Computed values

With rev-vdW-DF2, we obtain for the elementary step *NbI → *Nb + *I on the Si-terminated (10-12) surface of NbSi2 a Nb-I distance in the transition state (breaking bond) of 3.80 Å, a magnitude of the transition state's imaginary frequency (rigid slab) of 17 cm-1, a net Bader charge on the adsorbate in the transition state of 0.26 e and a zero-point correction to the forward barrier of -0.01 eV.